Calculated properties

## wurtzite CdTe in P63mc, +1% biaxial strain in the (0001) plane, other dimensions held
SevenNet-0 (machine-learned potential) results
minimum optical phonon frequency ω$_{min}$ at the Γ point (imaginary modes negative): 31.15 cm⁻¹

## Al$_4$As$_2$PSb in Pm, No. 6
DFT (r2SCAN) results
calculated direct gap E$_g$,dir: 1.038 eV

## 51R-silicon carbide, +2% biaxial strain in the (0001) plane
Tersoff (force field) results
E(ε) − E(0): 14.67 meV per atom
average in-plane stress (tensile positive): 11.21 GPa

## AgAl$_3$Cu$_2$ in Fmm2, No. 42, +0.8% biaxial strain in the (001) plane
EAM (force field) results
E(ε) − E(0): 0.557 meV per atom
average in-plane stress (tensile positive): 0.696 GPa

## AlGa$_2$N$_4$Sb in P$\bar{4}$2m, No. 111
DFT-PBE results
ΔE$_f$: -0.12 eV atom⁻¹

## HfPtS$_4$ in P3m1, No. 156, on the lattice of HfSnS4
r2SCAN+D3(BJ) results
bulk modulus B: 25 GPa

## Al$_4$As$_4$GaP in R3m, No. 160, +2% biaxial strain in the (0001) plane
BLYP results
calculated direct gap E$_g$,dir: 1.048 eV

## N$_2$OSiTi in Cc, No. 9, on the lattice of GeSiN2O
DFT-PBEsol results
calculated direct gap E$_g$,dir: 2.847 eV